Crystal	Space group	System	Theory	Surface energy [J/m2]
Tm4NiAl	F-43m	(111) surface, no spin	r2SCAN	1.3
CaCuGa4	Cmcm	(110) surface	r2SCAN	0.9